First-principles data

| Crystal | Symmetry | Case | Method | Remark | Result |
|---|---|---|---|---|---|
| rutile-based superlattice of TiO2 and SnO2 layered parallel to the (101) plane | - | alternating 1 and 3 cation planes, zero stress, space group Pc | HSE06 on r2SCAN+rVV10 geometries | not checked against measurements | computed bandgap 3.48 eV |
| 4H-SiC | P63mc | Ga on Si's site next to Mg on Si's site, 4H polytype, charge -1, spin 1, on the hexagonal site of Si and the quasi-cubic site of Si, about C1 symmetry | DD-PBE0 on HSE06 geometries | the ground state is unsure | net unpaired spin on all carbon atoms combined 1.82 electrons; net unpaired spin on all gallium atoms combined 0.01 electrons; net unpaired spin on all magnesium atoms combined 0.10 electrons; net unpaired spin on all silicon atoms combined 0.08 electrons |
| In-Ga-O in the amorphous phase (In:Ga at. ratio 2:1) | - | O atom (neighbours In at 2.05 Å (which has 5 O), In at 2.09 Å (5 O), In at 2.19 Å (6 O); 2.8 Å from the defect) at interstitial H (charge -1; as H on metal; nearest metals Ga at 1.6 Å, In at 2.3 Å, In at 2.9 Å, In at 3.5 Å and In at 3.6 Å) | LAK ΔSCF on r2SCAN geometries | not checked against measurements; a learned potential made the glass; usually not the lowest form at this charge; includes a lasting rearrangement of the glass; without the cell's charged background, about 0.2 eV higher per unit of positive charge | ΔE_B(O 1s) with respect to the pristine-film O average -0.68 eV |
| reaction Cu(dmap)2(g) + 2 Al(CH3)3(g) → Cu(s) + 2 Al(dmap)(CH3)2(g) + 2 CH3(g) | - | dmap: 1-dimethylamino-2-propoxide | optB88-vdW//rev-vdW-DF2 | this method missed its lab check, putting depositions too far uphill | ΔE_rxn (electronic) -1.30 eV; Δ_rG at 200 °C, p_i = 1 bar for every gas -1.83 eV; Δ_rG at 300 °C, p_i = 1 bar for every gas -1.92 eV; Δ_rG at 400 °C, p_i = 1 bar for every gas -2.01 eV |
| bare Ir(111) | - | ordered monolayer of the amine C6H7N (R-NH2 → RNH2*, R = phenyl) | rev-vdW-DF2 | not checked against measurements; a thicker slab probably binds a little more strongly; a small difference, which magnifies errors; at one density or more, not every molecule is bonded to the surface | reaction energy ΔE_r per molecule inserted into the monolayer (from 3.93 to 4.49 molecules/nm², negative if downhill) -0.5 eV; reaction energy ΔE_r per molecule inserted into the monolayer (from 4.49 to 5.24 molecules/nm², negative if downhill) -0.1 eV |
| slab model of the monoclinic ZrO2 (-111) surface (P21/c, free-standing, 6 cation layers) | - | bare film, 1 Zr replaced by Ce per 44 Å², dopants in the first cation layer | r2SCAN+rVV10 | not checked against measurements; the k-mesh can miss a band edge | ionisation potential of the dopant-side surface 6.47 eV; ionization potential on the side away from the dopants 6.85 eV; surface electron affinity on the side of the slab closer to the dopants 4.22 eV; surface electron affinity on the side of the slab furthest from the dopant atoms 4.60 eV; computed bandgap (counting any surface states) 2.25 eV |
| amorphous phase of In-Ga-Zn-O with 1:3:6 cation stoichiometry | - | O atom (of a hydroxyl; neighbours Zn at 1.96 Å (which has 4 O), In at 2.03 Å (4 O); H at 0.993 Å; 0.99 Å from the defect) at interstitial H (charge +1; as a hydroxyl; nearest metals Zn at 2.5 Å, Ga at 2.7 Å, In at 2.8 Å, Zn at 3.0 Å and Zn at 3.1 Å) | LAK on r2SCAN geometries | such values missed their lab check; a learned potential made the glass | C_Q(¹⁷O) 6.58 MHz; η (EFG) 0.79 |
| rhombohedral YOF | R-3m | Nb on Y's site, in the growth that favours it most, with chemical potentials relative to the elements of 0 eV for Nb and -3.25 eV for Y | r2SCAN with HSE06 band edges | the defect may not keep this charge in a larger cell; an unsure finite-size correction; not checked against measurements | formation energy at the VBM for charge state -4 27.02 eV |
| c-BN | - | B antisite on the N site, charge +1, spin 1/2, about Cs symmetry, nucleus: N with 4 B at 1.54 to 1.59 Å, 2.39 Å from the atom with the most spin | r2SCAN on HSE06 geometries | the ground state is unsure | quadrupolar coupling constant C_Q for nitrogen-14 0.74 MHz; Voronoi spin population of the atom 0.047 electrons |
| interstitial H in amorphous In-Zn oxide (In:Zn = 5:1) | - | 174-atom sample no. 6 | HISS + transition-state theory with r2SCAN prefactors | a learned potential made the glass; the activation energy is too high, to judge by measurements | log10 of the pre-exponential factor of the diffusion coefficient in cm²/s, q = +1, from 100 to 400 °C -1.0 |
| hydrogen-terminated silicon (100)-(2×1) with one hydrogen atom at each end of every dimer | - | band of the C-H stretch of CH2 bonded to C and N (the 2nd highest in wavenumber of 4 such; 3 modes per cell) at the reacting site after the step Si-H* + Hf(NEt2)4 → Si-Hf(NEt2)3* + HNEt2, lateral cell size 1.2 nm² | r2SCAN+rVV10 | not checked against measurements; the product may have lower forms | infrared intensity per cell for polarization perpendicular to the surface 38 km/mol |
| SnS2 | P-3m1 | 1T, uniaxial stress, tensile along [2-1-10], other stress components fully relaxed | r2SCAN+rVV10 | on a k-mesh that may miss the band edges | computed band-gap energy at 12.5% tensile elongation 0.55 eV; computed band-gap energy at 15% tensile elongation 0.38 eV |
| the gas-phase oxidative addition Rh(CH2CHCH2)(CO)2 + Cl2 → Rh(CH2CHCH2)Cl2(CO)2 | - | - | CCSD(T)//ωB97X-D3(BJ) | the same calculation in ωB97M-V missed its lab check on transition metals' reaction enthalpies | enthalpy of reaction at 298 K -212.0 kJ/mol |
| clean InP(110) slab | - | reaction Zn(C2H5)2(g) → ZnC2H5* + C2H5* (dissociative adsorption; ZnC2H5 goes to the P atom and C2H5 to the In atom) at two top atoms that face each other across a trough (bare In and bare P), periodic cell with a 1.47 nm² cross section | RPBE//r2SCAN+rVV10 | r2SCAN+rVV10 missed its lab check on barriers | ΔE‡ relative to the adsorbed reactants -0.14 eV; barrier height measured from the separated reactants 0.21 eV; reverse barrier 0.31 eV; overall ΔE‡ (greatest rise from any state to any that follows it) 0.36 eV |
| corundum (Al2O3) | - | Hf-Zn pair (Hf_Al–Zn_Al), ground-state configuration in each charge state | DFT (r2SCAN) | the supercell may bias an open shell's anisotropy; not checked against measurements | strain derivative of the defect formation energy, dE_f/dε, for biaxial tension in the (001) plane, q = -1, E_F at the VBM -548 meV/%; strain sensitivity of the defect formation energy under [100] uniaxial tensile stress, signed minimum over orientations (q = -1, Fermi level at VBM) -225 meV/%; max. dE_f/dε over orientations (uniaxial stress ∥ [100], tensile ε > 0, q = -1, E_F = E_VBM) -166 meV/% |
| Ga-Zn-O in the amorphous phase (Ga:Zn at. ratio 2:1) | - | Zn atom (bonded to 4 O; 2.88 Å from the defect) at an O vacancy (charge +2; the missing O was bonded to 3 Ga; nearest metals Ga at 2.3 Å, Ga at 2.4 Å, Ga at 2.7 Å, Zn at 2.9 Å and Ga at 3.1 Å) | LAK on r2SCAN geometries | such values missed their lab check; a learned potential made the glass; includes a lasting rearrangement of the glass | electric quadrupole interaction constant C_Q(⁶⁷Zn) 16.0 MHz |
| ordered Hf0.5Zr0.5O2 | Pc | Ta-H pair (Ta_Hf–H_i), total magnetization (μB): 0 for q = -2, 1 for q = -3 | DFT (r2SCAN) | this method missed its lab check | (2−/3−) CTL above the VBM 4.35 eV; (2−/3−) CTL below the CBM 0.11 eV |
| adsorbate-free W(110) | - | reaction NMe2* + H* → HNMe2 (ligand's removal by adsorbed hydrogen; following HNMe2 → NMe2* + H*), 1.13 nm² slab cell | RPBE//r2SCAN+rVV10 | not checked against measurements | forward activation energy 1.39 eV; maximum uphill energy along the full pathway through desorption, from any state to any later one 1.39 eV |
| an N vacancy with added S near the interface of SiO2 on Si3N4 | - | 1.1 Å into the amorphous SiO2 from interface 1 | hybrid DFT (HSE06) | one site in one model; the defect moves or rebonds away from this site; its rebonding leaves an atom further out short of a bond; not checked against measurements | energy gain on capture of a free S atom (positive if bound) without change of the charge state +1 3.06 eV; energy gain on capture of a free S atom (positive if bound) without change of the charge state 0 2.30 eV; energy gain on capture of a free S atom (positive if bound) without change of the charge state -1 2.68 eV; detachment energy of sulfur as a free atom when the Fermi level lies at the valence band edge of amorphous Si3N4 3.06 eV; energy required to remove the S atom to a free atom, with the Fermi level at midgap of amorphous Si3N4 2.82 eV; binding energy of S relative to a free S atom (positive if bound), Fermi level at the CBM of amorphous Si3N4 2.68 eV |
| GaAlSb2 | P-4m2 | interstitial Si, an ordered alloy | hybrid DFT (HSE06) | a lower state may be missing; spin-orbit coupling matters here, and is left out; this method missed its lab check | (2+/0) CTL above the VBM 0.62 eV; (2+/0) CTL below the CBM 0.47 eV |
| β-Si3N4(0001) with 6.0 NH2 and 6.0 NH per nm² | - | etch step (*N)2(*NH)SiBr + H2O(g) → (*N)2(*NH)Si(OH) + HBr(g) (H2O replacing Br), 1.50 nm² cell | transition-state theory on HSE06-D3(BJ)//r2SCAN+rVV10 | r2SCAN+rVV10 missed its lab check on barriers; the saddle may be that of another motion | log base 10 of the number of barrier crossings per second per open site from the gas at 25 °C and 1 Torr -16.0; log base 10 of the number of barrier crossings per second per open site from the gas at 250 °C and 1 Torr -7.6; log base 10 of the number of barrier crossings per second per open site from the gas at 600 °C and 1 Torr -3.0; log10(k/s⁻¹) for barrier crossing from the adsorbed state at 25 °C -12.4; log10(k/s⁻¹) for barrier crossing from the adsorbed state at 250 °C -1.0; log10(k/s⁻¹) for barrier crossing from the adsorbed state at 600 °C 5.1 |
| H interstitial in amorphous In-Sn-O (In:Sn = 5:1) | - | S5 (155-atom structural model) | hybrid DFT (HSE06) | a learned potential made the glass; the activation energy is too high, to judge by measurements on In-Ga-Zn oxides | long-range migration enthalpy E_m from the ground-state site, q = +1 1.41 eV |
| cubic Sc2O3 | Ia-3 | Si on O's site | DFT (r2SCAN) | - | shortest Si–O bond length, q = 0 1.78 Å; off-center distance of the Si dopant, charge state 0 1.15 Å; shortest Si–O bond length, q = -1 1.87 Å; off-center distance of the Si dopant, charge state -1 1.07 Å; shortest Si–Sc bond length, q = -2 2.35 Å; off-center distance of the Si dopant, charge state -2 0.76 Å |
| amorphous phase of In-Ga-Zn-O with 3:1:1 cation stoichiometry | - | O atom (bonded to 2 In, 1 Ga and 1 Zn; 3.71 Å from the defect) at interstitial H (charge -1; as a hydroxyl; nearest metals Zn at 2.4 Å, Zn at 2.7 Å, In at 2.7 Å, In at 2.9 Å and In at 2.9 Å) | HSE06 on r2SCAN geometries | such values missed their lab check; a learned potential made the glass; metals trap two of the electrons, and in HSE06 such forms are almost never as stable as charge +1; includes a lasting rearrangement of the glass | C_Q(¹⁷O) 2.71 MHz |